Simulation summary

* Ti(0001) bearing 0.8 terrace I per nm², etch step *TiI3 + *I → TiI4(g) (the Ti is an adatom, and takes I from the terrace), lateral cell area of 1.19 nm²: r2SCAN+rVV10 (remark: r2SCAN+rVV10's magnetism here may be an artefact) titanium-iodine distance in the transition-state geometry, for the bond that forms 3.37 Å, length of the shortest of 3 scissile Ti-I bonds in the transition-state geometry 2.79 Å, length of the longest of 3 scissile Ti-I bonds in the transition-state geometry 3.70 Å, lower bound on ν‡, the imaginary frequency at the saddle point 50 cm⁻¹